Calculations on Fe on Mg's site in MgO (space group Fm-3m) (charge +2, spin 2, about D4h symmetry, nucleus: Mg with 6 O at 2.06 to 2.16 Å, 4.25 Å from the atom with the most spin, mean of 2 alike) with r²SCAN on HSE06 geometries yield a ²⁵Mg NQCC of 2.07 MHz and a Voronoi spin population of the atom of 0.007 electrons.

Calculations on a Mo-on-Al substitution in w-aluminum nitride (charge -1, spin 2, about C1 symmetry, nucleus: Al with 4 N at 1.82 to 1.90 Å, 3.19 Å from the atom with the most spin) with HSE06 hybrid DFT yield a ²⁷Al C_Q of -4.82 MHz, an electric field gradient asymmetry parameter of 0.35, a Voronoi spin population of the atom of 0.036 electrons, a s-orbital spin population in the atom's PAW sphere of 0.003 electrons, a PAW-sphere p spin population of the atom of 0.006 electrons and an atomic d spin population ρ_d (PAW sphere) of 0.006 electrons.

With r²SCAN+rVV10, we obtain for anatase TiO2:Zn,H (1 Zn replacing Ti, 2 interstitial H, 16-formula-unit cell) (stress-free, lowest-energy arrangement identified) (remark: this method missed its lab check; the rutile cell can't hold a distortion that may lower it; these methods wrongly put other TiO2 phases below rutile) an E_rel (rutile reference) of 25.9 meV per formula unit.

With HSE06 on r²SCAN geometries, we obtain for an H atom (of a hydroxyl; nearest O at 0.990 and 2.52 Å; its O has Ga at 1.88 Å (which has 5 O), Ga at 2.09 Å (5 O)) at interstitial H (charge -1; as a hydroxyl; nearest metals Zn at 2.3 Å, Ga at 2.3 Å, Ga at 2.4 Å, Ga at 2.7 Å and Ga at 3.0 Å) in amorphous Ga-Zn oxide (Ga:Zn = 5:1) (remark: such values missed their lab check, which had only other elements; a learned potential made the glass; metals trap two of the electrons; includes a lasting rearrangement of the glass) a ²H quadrupolar coupling constant (C_Q) of 0.228 MHz and a quadrupolar asymmetry parameter η_Q of 0.07.

Calculations on a pair made of a F-on-O substitution and an Y-on-Zr substitution in ordered Hf0.5Zr0.5O2 (space group Pc, monoclinic) (polar orthorhombic phase, Hf and Zr in alternate (001) planes, charge +1, spin 1/2, on the O site with 1 Hf and 2 Zr at a mean 2.11 Å, about C1 symmetry, nucleus: Zr with 7 O at 1.99 to 2.27 Å, 3.11 Å from the atom with the most spin) with PBEsol on HSE06 geometries (remark: a lower, rearranged state exists; the isotropic part lacks core polarization) yield a Zr-91 spin-dipolar hyperfine constant A_dip (A∥ = A_iso + 2A_dip) of -0.49 MHz.

With PBEsol on r²SCAN+rVV10 geometries, we obtain for a substrate-free TiO2 film (tetragonal rutile, P42/mnm) with (110) orientation and 6 layers of cations (1 Si_Ti in a bare 2×1 cell of 38 Å², dopants in the first subsurface cation layer) (remark: the same calculation in r2SCAN+rVV10 missed its lab check) a segregation energy, E(Si at this site) − E(Si at slab center) of -0.059 eV per Si.

Calculations on an added Cl atom (bonded to 1 Si at 2.04 Å; 0.5 Å into the amorphous SiO2 from the interface) at a regular Si-Si bond with added Cl (charge 0; spin moment 1 μB; 1.0 Å into the Si from the interface) in a stack of Si(001) with an overlayer of SiO2 (model 2) with HSE06 ΔSCF (remark: atoms' shifts narrowly missed their lab check; one small model of the interface; the mean of any spin-split line; the named bond stays whole, and another breaks) yield a Cl 2p3/2 peak position in binding energy (zero at the Si VBM, one-point experimental calibration) of 198.73 eV.

Calculations on an O atom (bonded to 1 Ga and 2 Zn; 1.59 Å from the defect) at interstitial H (charge -1; as a hydroxyl; nearest metals Zn at 2.3 Å, Zn at 2.5 Å, Zn at 2.5 Å, Zn at 2.6 Å and Ga at 2.9 Å) in amorphous phase of In-Ga-Zn-O with 1:1:4 cation stoichiometry with LAK on r²SCAN geometries (remark: such values missed their lab check; a learned potential made the glass; it may ionize in a larger cell; metals trap two of the electrons, and in HSE06 such forms are almost never as stable as charge +1; includes a lasting rearrangement of the glass) yield a ¹⁷O quadrupolar coupling constant C_Q of -3.99 MHz.